First-principles data

At the rVV10 level, AlSc₂GaN₄ (Cm) (remark: doubtful: it includes the strain energy of another functional's geometry) shows a GaAl₃N₄–GaSc₃N₄ mixing energy (C2/m endmembers as reference) of 51.48 meV/atom. According to r2SCAN, yttrium niobate (YNbO₄) (C2/m) has an electron band mass of 1.25 mₑ.